Relaxed structures from a DFT study of these cases:
- HfCl4 adsorbed on a full inhibitor layer of butylsilane (bound by SiH3(nBu) → SiC4H11* + ½ H2; 6.1 per nm²) on bare Cu(111)
- the reaction HfCl4 → HfCl3* + Cl* at a full inhibitor layer of butylsilane (bound by SiH3(nBu) → SiC4H11* + ½ H2; 6.1 per nm²) on bare Cu(111)
- the reaction Cu-[C4H11Si]* + HfCl4 → Cu-HfCl3* + [C4H11Si]Cl at a full inhibitor layer of butylsilane (bound by SiH3(nBu) → SiC4H11* + ½ H2; 6.1 per nm²) on bare Cu(111)
- HfCl4 adsorbed on a full inhibitor layer of butylsilane (bound by SiH3(nBu) → SiC4H11* + ½ H2; 6.1 per nm²), less one molecule per cell, on bare Cu(111)
- the reaction Cu-[C4H11Si]* + HfCl4 → Cu-HfCl3* + [C4H11Si]Cl at a full inhibitor layer of butylsilane (bound by SiH3(nBu) → SiC4H11* + ½ H2; 6.1 per nm²), less one molecule per cell, on bare Cu(111)

They can include metastable forms and reference structures, such as a clean host or a free molecule. Learned potentials proposed many of the starting structures, and made any amorphous part.

A slab (C36Cl4Cu108H99HfSi9), relaxed in r2SCAN+rVV10 with the first 54 atoms held:
257
Lattice="13.0813 0 0 -6.5407 11.3288 0 0 0 32.5" pbc="T T F"
Cu 2.907 0 6
Cu 7.267 0 6
Cu 11.628 0 6
Cu 0.727 1.259 6
Cu 5.087 1.259 6
Cu 9.448 1.259 6
Cu -1.454 2.518 6
Cu 2.907 2.518 6
Cu 7.267 2.518 6
Cu 0.727 3.776 6
Cu 5.087 3.776 6
Cu 9.448 3.776 6
Cu -1.454 5.035 6
Cu 2.907 5.035 6
Cu 7.267 5.035 6
Cu -3.634 6.294 6
Cu 0.727 6.294 6
Cu 5.087 6.294 6
Cu -1.454 7.553 6
Cu 2.907 7.553 6
Cu 7.267 7.553 6
Cu -3.634 8.811 6
Cu 0.727 8.811 6
Cu 5.087 8.811 6
Cu -5.814 10.07 6
Cu -1.453 10.07 6
Cu 2.907 10.07 6
Cu 1.454 0 8.056
Cu 5.814 0 8.056
Cu 10.174 0 8.056
Cu -0.727 1.259 8.056
Cu 3.634 1.259 8.056
Cu 7.994 1.259 8.056
Cu 1.454 2.518 8.056
Cu 5.814 2.518 8.056
Cu 10.174 2.518 8.056
Cu -0.727 3.776 8.056
Cu 3.634 3.776 8.056
Cu 7.994 3.776 8.056
Cu -2.907 5.035 8.056
Cu 1.454 5.035 8.056
Cu 5.814 5.035 8.056
Cu -0.727 6.294 8.056
Cu 3.634 6.294 8.056
Cu 7.994 6.294 8.056
Cu -2.907 7.553 8.056
Cu 1.454 7.553 8.056
Cu 5.814 7.553 8.056
Cu -5.087 8.811 8.056
Cu -0.727 8.811 8.056
Cu 3.634 8.811 8.056
Cu -2.907 10.07 8.056
Cu 1.454 10.07 8.056
Cu 5.814 10.07 8.056
Cu 2.188 1.248 10.087
Cu 6.549 1.248 10.09
Cu 10.908 1.248 10.09
Cu -0.029 2.509 10.116
Cu 4.334 2.508 10.117
Cu 8.693 2.509 10.117
Cu 2.152 3.761 10.116
Cu 6.513 3.76 10.117
Cu 10.872 3.76 10.117
Cu 0.007 5.024 10.09
Cu 4.368 5.024 10.09
Cu 8.728 5.024 10.09
Cu -2.208 6.285 10.118
Cu 2.152 6.285 10.118
Cu 6.513 6.284 10.118
Cu -0.028 7.536 10.118
Cu 4.332 7.536 10.117
Cu 8.693 7.536 10.117
Cu -2.173 8.8 10.09
Cu 2.188 8.8 10.09
Cu 6.548 8.8 10.09
Cu -4.388 10.06 10.117
Cu -0.027 10.061 10.118
Cu 4.333 10.061 10.118
Cu -2.207 11.312 10.116
Cu 2.152 11.312 10.117
Cu 6.512 11.311 10.115
Cu 0.734 1.25 12.097
Cu 5.097 1.25 12.105
Cu 9.456 1.25 12.105
Cu -1.445 5.026 12.105
Cu 2.916 5.027 12.105
Cu 7.277 5.026 12.106
Cu -3.624 8.801 12.105
Cu 0.736 8.802 12.106
Cu 5.096 8.802 12.105
Cu -1.455 2.529 12.191
Cu 2.906 2.53 12.185
Cu 7.266 2.529 12.191
Cu 0.725 3.75 12.186
Cu 5.087 3.751 12.186
Cu 9.446 3.75 12.187
Cu -3.635 6.305 12.192
Cu 0.725 6.305 12.191
Cu 5.086 6.305 12.19
Cu -1.454 7.526 12.187
Cu 2.906 7.527 12.187
Cu 7.267 7.526 12.186
Cu -5.815 10.081 12.19
Cu -1.454 10.081 12.19
Cu 2.905 10.081 12.191
Cu -3.633 11.301 12.182
Cu 0.726 11.303 12.187
Cu 5.086 11.303 12.187
Si 1.983 1.246 14.037
Si 6.341 1.247 14.054
Si 10.696 1.246 14.053
H 2.966 2.415 14.15
Si -0.202 5.023 14.053
Si 4.161 5.024 14.053
Si 8.519 5.023 14.055
Si -2.38 8.799 14.053
Si 1.979 8.799 14.054
Si 6.339 8.798 14.052
H 2.975 0.086 14.156
H 7.332 0.087 14.17
H 11.689 0.087 14.165
H 7.326 2.415 14.161
H 11.682 2.415 14.157
H 0.79 3.863 14.168
H 5.151 3.863 14.168
H 9.509 3.863 14.172
H 0.785 6.19 14.158
H 5.146 6.192 14.159
H 9.505 6.191 14.161
H -1.389 7.64 14.17
H 2.972 7.64 14.168
H 7.332 7.639 14.166
H -1.394 9.968 14.157
H 2.964 9.967 14.161
H 7.326 9.966 14.157
H 0.357 0.368 15.649
H 0.349 2.116 15.646
H 4.714 0.375 15.669
H 9.08 0.373 15.679
C 1.014 1.245 15.658
C 9.738 1.249 15.684
C 5.374 1.25 15.679
H 4.712 2.123 15.668
H 9.075 2.121 15.676
H -1.83 4.155 15.669
H 2.532 4.153 15.667
H 6.893 4.154 15.673
C -1.166 5.026 15.68
C 3.194 5.026 15.679
C 7.553 5.028 15.682
H -1.824 5.902 15.671
H 2.534 5.9 15.668
H 6.891 5.901 15.669
H -4.005 7.933 15.674
H 0.355 7.925 15.671
H 4.717 7.926 15.672
C -3.345 8.807 15.68
C 1.015 8.8 15.681
C 5.376 8.801 15.68
H -4.007 9.68 15.666
H 0.353 9.673 15.672
H 4.713 9.673 15.669
H 2.543 0.381 16.924
H 6.9 0.379 16.944
H 11.273 0.383 16.942
C 1.875 1.251 16.918
C 6.234 1.251 16.942
C 10.606 1.254 16.942
H 2.534 2.128 16.92
H 6.896 2.125 16.946
H 11.267 2.129 16.938
H 0.356 4.145 16.942
H 4.716 4.15 16.946
H 9.078 4.16 16.949
C -0.305 5.021 16.943
C 4.051 5.023 16.944
C 8.413 5.032 16.945
H 0.363 5.891 16.946
H 9.076 5.906 16.945
H 2.542 7.928 16.944
H 6.902 7.931 16.945
C -2.485 8.812 16.944
C 1.876 8.8 16.944
C 6.239 8.805 16.941
H -1.819 9.683 16.941
H 2.539 9.674 16.946
H 6.904 9.677 16.938
H 4.716 5.896 16.95
H -1.823 7.938 16.951
H 0.379 0.368 18.183
H 4.733 0.375 18.204
H 9.117 0.379 18.221
C 5.396 1.248 18.218
C 1.029 1.251 18.186
C 9.776 1.255 18.223
H 0.354 2.114 18.165
H 4.732 2.121 18.209
H 9.107 2.124 18.212
H -1.813 4.153 18.203
H 2.541 4.151 18.196
H 6.911 4.161 18.21
C -1.143 5.021 18.218
C 3.208 5.02 18.215
C 7.574 5.034 18.22
H -1.801 5.898 18.21
H 2.546 5.895 18.204
H 6.909 5.906 18.207
H 0.376 7.923 18.206
H 4.743 7.936 18.215
H -3.993 7.951 18.208
C -3.325 8.82 18.218
C 1.038 8.797 18.218
C 5.403 8.812 18.218
H -3.985 9.696 18.203
H 0.372 9.668 18.208
H 4.736 9.681 18.2
H 2.507 0.404 19.543
H 6.877 0.366 19.538
H 11.267 0.39 19.548
C 6.228 1.245 19.493
C 1.856 1.279 19.461
C 10.616 1.268 19.494
H 6.871 2.128 19.547
H 2.487 2.169 19.512
H 11.258 2.152 19.535
H 0.328 4.126 19.542
H 9.052 4.157 19.549
C -0.314 5.011 19.494
C 4.03 5.012 19.497
C 8.404 5.037 19.496
H 9.049 5.919 19.546
H -1.851 7.94 19.548
H 2.516 7.918 19.545
C -2.497 8.821 19.496
C 1.869 8.798 19.494
C 6.237 8.828 19.491
H -1.851 9.701 19.549
H 2.514 9.68 19.546
H 6.886 9.707 19.528
H 4.67 4.127 19.552
H 0.337 5.888 19.551
H 4.681 5.889 19.555
H 6.882 7.947 19.555
H 1.191 1.288 20.331
H 5.595 1.238 20.382
H 9.989 1.272 20.388
H -0.948 5.008 20.383
H 3.389 5.013 20.381
H 7.769 5.038 20.384
H -3.134 8.821 20.383
H 1.234 8.797 20.383
H 5.606 8.843 20.383
Cl 3.495 2.35 22.471
Cl -0.316 2.383 22.529
Cl -4.988 10.397 22.486
Hf 1.591 1.265 23.185
Cl 1.628 1.258 25.483

A slab (C36Cl4Cu108H99HfSi9), relaxed in r2SCAN+rVV10 with the first 54 atoms held:
257
Lattice="13.0813 0 0 -6.5407 11.3288 0 0 0 32.5" pbc="T T F"
Cu 2.907 0 6
Cu 7.267 0 6
Cu 11.628 0 6
Cu 0.727 1.259 6
Cu 5.087 1.259 6
Cu 9.448 1.259 6
Cu -1.454 2.518 6
Cu 2.907 2.518 6
Cu 7.267 2.518 6
Cu 0.727 3.776 6
Cu 5.087 3.776 6
Cu 9.448 3.776 6
Cu -1.454 5.035 6
Cu 2.907 5.035 6
Cu 7.267 5.035 6
Cu -3.634 6.294 6
Cu 0.727 6.294 6
Cu 5.087 6.294 6
Cu -1.454 7.553 6
Cu 2.907 7.553 6
Cu 7.267 7.553 6
Cu -3.634 8.811 6
Cu 0.727 8.811 6
Cu 5.087 8.811 6
Cu -5.814 10.07 6
Cu -1.453 10.07 6
Cu 2.907 10.07 6
Cu 1.454 0 8.056
Cu 5.814 0 8.056
Cu 10.174 0 8.056
Cu -0.727 1.259 8.056
Cu 3.634 1.259 8.056
Cu 7.994 1.259 8.056
Cu 1.454 2.518 8.056
Cu 5.814 2.518 8.056
Cu 10.174 2.518 8.056
Cu -0.727 3.776 8.056
Cu 3.634 3.776 8.056
Cu 7.994 3.776 8.056
Cu -2.907 5.035 8.056
Cu 1.454 5.035 8.056
Cu 5.814 5.035 8.056
Cu -0.727 6.294 8.056
Cu 3.634 6.294 8.056
Cu 7.994 6.294 8.056
Cu -2.907 7.553 8.056
Cu 1.454 7.553 8.056
Cu 5.814 7.553 8.056
Cu -5.087 8.811 8.056
Cu -0.727 8.811 8.056
Cu 3.634 8.811 8.056
Cu -2.907 10.07 8.056
Cu 1.454 10.07 8.056
Cu 5.814 10.07 8.056
Cu 2.187 1.25 10.083
Cu 6.547 1.249 10.083
Cu 10.908 1.249 10.084
Cu -0.024 2.51 10.11
Cu 4.336 2.51 10.11
Cu 8.697 2.509 10.11
Cu 2.157 3.761 10.11
Cu 6.518 3.761 10.109
Cu 10.878 3.761 10.11
Cu 0.006 5.025 10.084
Cu 4.367 5.025 10.084
Cu 8.727 5.025 10.084
Cu -2.205 6.286 10.11
Cu 2.156 6.286 10.11
Cu 6.516 6.286 10.111
Cu -0.023 7.538 10.11
Cu 4.337 7.537 10.109
Cu 8.697 7.537 10.11
Cu -2.174 8.801 10.083
Cu 2.187 8.802 10.084
Cu 6.547 8.801 10.084
Cu -4.385 10.062 10.108
Cu -0.023 10.062 10.11
Cu 4.336 10.062 10.109
Cu -2.203 11.314 10.108
Cu 2.158 11.313 10.11
Cu 6.518 11.314 10.108
Cu 0.739 1.25 12.099
Cu 5.1 1.251 12.101
Cu 9.46 1.25 12.102
Cu -1.441 5.027 12.101
Cu 2.919 5.028 12.103
Cu 7.279 5.027 12.101
Cu -3.622 8.804 12.099
Cu 0.741 8.803 12.104
Cu 5.099 8.803 12.101
Cu -1.454 2.528 12.178
Cu 2.907 2.529 12.177
Cu 7.267 2.529 12.176
Cu 0.726 3.755 12.173
Cu 5.087 3.755 12.173
Cu 9.447 3.754 12.171
Cu -3.634 6.305 12.177
Cu 0.726 6.305 12.176
Cu 5.085 6.305 12.176
Cu -1.454 7.531 12.171
Cu 2.906 7.531 12.172
Cu 7.266 7.531 12.174
Cu -5.815 10.082 12.175
Cu -1.454 10.081 12.174
Cu 2.906 10.081 12.177
Cu -3.634 11.305 12.168
Cu 0.726 11.307 12.172
Cu 5.086 11.306 12.17
Si 1.993 1.246 14.046
Si 6.351 1.248 14.05
Si -2.372 8.801 14.047
Si 10.711 1.246 14.051
H 2.98 2.415 14.146
Si -0.193 5.027 14.051
Si 4.168 5.025 14.053
Si 8.527 5.026 14.051
H -3.566 6.193 14.15
Si 1.991 8.802 14.056
Si 6.345 8.803 14.052
H 2.984 0.089 14.172
H 7.344 0.09 14.164
H 11.702 0.087 14.17
H -1.382 2.413 14.151
H 7.337 2.415 14.157
H 0.802 3.869 14.162
H 5.161 3.866 14.165
H 9.519 3.868 14.171
H 0.792 6.194 14.16
H 5.154 6.191 14.161
H -1.378 7.644 14.164
H 2.982 7.647 14.182
H 7.341 7.646 14.159
H -5.754 9.972 14.161
H -1.39 9.97 14.159
H 2.973 9.972 14.161
H 0.354 0.4 15.664
H 4.732 0.377 15.675
H 9.078 0.392 15.67
C 1.029 1.262 15.671
C 5.391 1.251 15.679
C 9.752 1.255 15.68
H 0.382 2.146 15.662
H 4.729 2.123 15.669
H 9.104 2.138 15.676
H -1.807 4.143 15.673
H 2.542 4.15 15.668
H 6.897 4.169 15.672
C -1.156 5.024 15.679
C 3.205 5.022 15.681
C 7.564 5.038 15.679
H -1.827 5.89 15.666
H 2.545 5.896 15.675
H 6.909 5.916 15.667
H -3.991 7.913 15.659
H 0.368 7.931 15.675
H 4.749 7.903 15.683
C -3.34 8.795 15.67
C 1.022 8.809 15.681
C 5.386 8.794 15.683
H 4.702 9.649 15.669
H -4.012 9.66 15.661
H 0.354 9.677 15.665
H 2.537 0.362 16.939
H 6.923 0.383 16.94
H 11.265 0.352 16.939
C 10.62 1.238 16.938
C 1.893 1.25 16.93
C 6.261 1.258 16.935
H 2.578 2.107 16.927
H 6.928 2.129 16.927
H 11.302 2.097 16.939
H 4.727 4.14 16.944
H 0.383 4.175 16.944
H 9.08 4.155 16.949
C -0.293 5.039 16.94
C 4.066 5.015 16.944
C 8.426 5.036 16.941
H 0.359 5.921 16.941
H 9.101 5.9 16.939
H -1.798 7.942 16.929
H 6.946 7.976 16.944
C -2.478 8.803 16.931
C 1.883 8.823 16.944
C 6.254 8.826 16.941
H -1.83 9.688 16.94
H 2.539 9.701 16.944
H 6.888 9.721 16.938
H 4.733 5.886 16.951
H 2.554 7.956 16.952
H 0.369 0.425 18.2
H 4.765 0.401 18.219
H 9.099 0.4 18.204
C 1.054 1.281 18.203
C 5.43 1.273 18.214
C 9.783 1.256 18.214
H 4.769 2.147 18.197
H 9.14 2.144 18.204
H 0.412 2.169 18.184
H -1.785 4.149 18.203
H 2.551 4.146 18.195
H 6.905 4.193 18.202
C -1.134 5.03 18.213
C 3.222 5.013 18.215
C 7.584 5.054 18.213
H -1.809 5.894 18.2
H 2.565 5.891 18.207
H 6.936 5.938 18.199
H -3.962 7.891 18.189
H 0.38 7.945 18.203
H 4.792 7.905 18.218
C -3.319 8.779 18.203
C 1.039 8.821 18.215
C 5.419 8.804 18.218
H -4.003 9.636 18.196
H 4.72 9.648 18.202
H 0.37 9.69 18.2
H 11.241 0.34 19.539
H 2.506 0.374 19.539
C 10.617 1.237 19.487
C 1.886 1.275 19.476
C 6.275 1.288 19.48
H 2.559 2.136 19.514
H 11.285 2.101 19.537
H 6.942 2.154 19.5
H 4.681 4.108 19.548
H 0.355 4.172 19.544
H 9.046 4.151 19.542
C -0.302 5.044 19.488
C 4.047 4.998 19.494
C 8.413 5.042 19.489
H 0.333 5.933 19.538
H 9.072 5.913 19.543
H -1.809 7.937 19.521
H 2.519 7.952 19.546
H 6.938 7.998 19.549
C -2.486 8.795 19.475
C 1.867 8.828 19.492
C 6.256 8.852 19.489
H -1.868 9.696 19.533
H 2.506 9.714 19.546
H 6.868 9.758 19.528
H 6.898 0.393 19.555
H 4.704 5.87 19.553
H 1.254 1.306 20.366
H 5.65 1.334 20.375
H 9.984 1.253 20.377
H -0.938 5.039 20.377
H 3.407 5.002 20.379
H 7.776 5.051 20.377
H -3.119 8.766 20.365
H 1.229 8.824 20.379
H 5.627 8.838 20.382
Cl 3.629 2.173 22.539
Cl -4.785 10.218 22.488
Cl -1.015 10.257 22.534
Hf -2.919 11.319 23.27
Cl -2.947 11.3 25.57

A slab (C36Cu108H99Si9), relaxed in r2SCAN+rVV10 with the first 54 atoms held:
252
Lattice="13.0813 0 0 -6.5407 11.3288 0 0 0 27.5" pbc="T T F"
Cu 2.907 0 6
Cu 7.267 0 6
Cu 11.628 0 6
Cu 0.727 1.259 6
Cu 5.087 1.259 6
Cu 9.448 1.259 6
Cu -1.454 2.518 6
Cu 2.907 2.518 6
Cu 7.267 2.518 6
Cu 0.727 3.776 6
Cu 5.087 3.776 6
Cu 9.448 3.776 6
Cu -1.454 5.035 6
Cu 2.907 5.035 6
Cu 7.267 5.035 6
Cu -3.634 6.294 6
Cu 0.727 6.294 6
Cu 5.087 6.294 6
Cu -1.454 7.553 6
Cu 2.907 7.553 6
Cu 7.267 7.553 6
Cu -3.634 8.811 6
Cu 0.727 8.811 6
Cu 5.087 8.811 6
Cu -5.814 10.07 6
Cu -1.453 10.07 6
Cu 2.907 10.07 6
Cu 1.454 0 8.055
Cu 5.814 0 8.055
Cu 10.174 0 8.055
Cu -0.727 1.259 8.055
Cu 3.634 1.259 8.055
Cu 7.994 1.259 8.055
Cu 1.454 2.518 8.055
Cu 5.814 2.518 8.055
Cu 10.174 2.518 8.055
Cu -0.727 3.776 8.055
Cu 3.634 3.776 8.055
Cu 7.994 3.776 8.055
Cu -2.907 5.035 8.055
Cu 1.454 5.035 8.055
Cu 5.814 5.035 8.055
Cu -0.727 6.294 8.055
Cu 3.634 6.294 8.055
Cu 7.994 6.294 8.055
Cu -2.907 7.553 8.055
Cu 1.454 7.553 8.055
Cu 5.814 7.553 8.055
Cu -5.087 8.811 8.055
Cu -0.727 8.811 8.055
Cu 3.634 8.811 8.055
Cu -2.907 10.07 8.055
Cu 1.454 10.07 8.055
Cu 5.814 10.07 8.055
Cu 2.186 1.249 10.084
Cu 6.547 1.249 10.084
Cu 10.907 1.249 10.084
Cu -0.025 2.509 10.11
Cu 4.336 2.509 10.109
Cu 8.696 2.51 10.11
Cu 2.157 3.761 10.109
Cu 6.517 3.761 10.11
Cu 10.877 3.761 10.11
Cu 0.006 5.025 10.084
Cu 4.366 5.026 10.084
Cu 8.727 5.025 10.084
Cu -2.205 6.285 10.11
Cu 2.156 6.286 10.111
Cu 6.516 6.285 10.11
Cu -0.023 7.537 10.11
Cu 4.337 7.537 10.11
Cu 8.697 7.537 10.109
Cu -2.174 8.802 10.084
Cu 2.186 8.801 10.084
Cu 6.547 8.802 10.084
Cu -4.385 10.062 10.111
Cu -0.025 10.062 10.11
Cu 4.336 10.062 10.11
Cu -2.204 11.313 10.11
Cu 2.157 11.314 10.109
Cu 6.517 11.313 10.111
Cu 0.739 1.251 12.102
Cu 5.099 1.251 12.102
Cu 9.459 1.251 12.101
Cu -1.442 5.027 12.102
Cu 2.919 5.026 12.102
Cu 7.279 5.027 12.102
Cu -3.623 8.803 12.101
Cu 0.738 8.804 12.101
Cu 5.099 8.803 12.101
Cu -1.455 2.529 12.177
Cu 2.905 2.529 12.174
Cu 7.266 2.529 12.177
Cu 0.726 3.754 12.171
Cu 5.085 3.754 12.171
Cu 9.446 3.755 12.173
Cu -3.636 6.305 12.176
Cu 0.725 6.304 12.178
Cu 5.086 6.304 12.178
Cu -1.455 7.53 12.172
Cu 2.906 7.531 12.174
Cu 7.266 7.53 12.171
Cu -5.815 10.081 12.178
Cu -1.455 10.081 12.177
Cu 2.905 10.082 12.175
Cu -3.635 11.308 12.174
Cu 0.725 11.307 12.172
Cu 5.085 11.306 12.172
Si 6.348 1.248 14.052
Si 10.708 1.25 14.051
Si 1.989 1.251 14.053
Si -0.192 5.022 14.052
Si 4.168 5.024 14.053
Si 8.529 5.025 14.053
Si -2.374 8.801 14.051
Si 1.987 8.803 14.051
Si 6.348 8.799 14.051
H -1.387 9.969 14.15
H 2.983 0.093 14.161
H 7.342 0.091 14.168
H 11.702 0.093 14.168
H -1.388 2.419 14.153
H 2.97 2.418 14.17
H 7.333 2.416 14.157
H 0.799 3.864 14.173
H 5.159 3.867 14.177
H 9.522 3.866 14.164
H -3.568 6.192 14.165
H 0.795 6.19 14.153
H 5.156 6.193 14.151
H -1.381 7.644 14.169
H 2.981 7.644 14.158
H 7.34 7.641 14.169
H -5.747 9.966 14.152
H 2.972 9.968 14.165
H 0.383 0.349 15.674
H 4.726 0.373 15.669
H 9.092 0.376 15.675
C 1.024 1.237 15.68
C 5.386 1.247 15.68
C 9.746 1.255 15.679
H 0.343 2.095 15.668
H 4.724 2.119 15.673
H 9.078 2.123 15.666
H 6.91 4.143 15.672
H -1.827 4.166 15.668
H 2.537 4.172 15.674
C -1.155 5.03 15.679
C 3.205 5.04 15.68
C 7.566 5.02 15.68
H -1.804 5.912 15.674
H 2.551 5.919 15.667
H 6.899 5.889 15.671
H -3.999 7.94 15.674
H 0.375 7.912 15.672
H 4.715 7.939 15.668
C -3.335 8.811 15.679
C 1.025 8.794 15.679
C 5.386 8.805 15.679
H -3.994 9.686 15.668
H 0.352 9.659 15.669
H 4.733 9.685 15.673
H 2.576 0.407 16.942
H 6.914 0.371 16.941
H 11.284 0.402 16.944
C 6.25 1.245 16.94
C 1.888 1.261 16.941
C 10.61 1.268 16.939
H 6.915 2.117 16.943
H 11.265 2.148 16.939
H 2.528 2.152 16.944
H 0.356 4.129 16.942
H 4.724 4.158 16.947
H 9.1 4.158 16.942
C -0.291 5.014 16.94
C 4.069 5.037 16.94
C 8.43 5.026 16.941
H 0.39 5.874 16.943
H 4.742 5.904 16.939
H 9.088 5.904 16.943
H -1.81 7.938 16.945
H 2.565 7.943 16.942
H 6.9 7.909 16.942
C -2.471 8.813 16.94
C 1.889 8.807 16.94
C 6.249 8.792 16.94
H -1.804 9.683 16.939
H 2.541 9.689 16.942
H 6.927 9.654 16.942
H 0.413 0.344 18.204
H 4.747 0.372 18.201
H 9.115 0.383 18.202
C 1.049 1.237 18.214
C 5.411 1.244 18.213
C 9.77 1.262 18.213
H 0.359 2.088 18.202
H 4.748 2.117 18.204
H 9.099 2.128 18.2
H 6.934 4.143 18.204
H -1.811 4.17 18.201
H 2.552 4.19 18.203
C -1.131 5.029 18.213
C 7.59 5.02 18.214
C 3.228 5.052 18.213
H -1.777 5.915 18.203
H 2.579 5.935 18.201
H 6.92 5.887 18.202
H 0.399 7.913 18.203
H 4.73 7.945 18.201
H -3.98 7.952 18.203
C -3.311 8.82 18.213
C 1.049 8.796 18.213
C 5.409 8.805 18.213
H -3.969 9.697 18.201
H 0.372 9.658 18.201
H 4.761 9.69 18.203
H 2.554 0.403 19.541
H 6.888 0.358 19.538
H 11.259 0.398 19.538
C 6.243 1.24 19.488
C 1.881 1.263 19.489
C 10.602 1.271 19.488
H 6.89 2.12 19.541
H 2.5 2.164 19.538
H 11.237 2.16 19.541
H 0.329 4.117 19.539
H 4.692 4.15 19.541
H 9.074 4.152 19.542
C -0.299 5.011 19.488
C 4.06 5.041 19.488
C 8.422 5.028 19.489
H 0.365 5.879 19.541
H 4.72 5.911 19.538
H 9.063 5.913 19.538
H -1.837 7.933 19.54
H 2.537 7.939 19.543
H 6.87 7.895 19.539
C -2.48 8.816 19.488
C 1.88 8.811 19.488
C 6.241 8.788 19.488
H -1.83 9.695 19.54
H 2.515 9.7 19.537
H 6.904 9.656 19.541
H 1.247 1.245 20.378
H 5.609 1.239 20.377
H 9.967 1.262 20.377
H -0.934 5.022 20.377
H 7.788 5.026 20.378
H 3.426 5.052 20.377
H -3.115 8.819 20.377
H 1.245 8.806 20.377
H 5.606 8.8 20.377
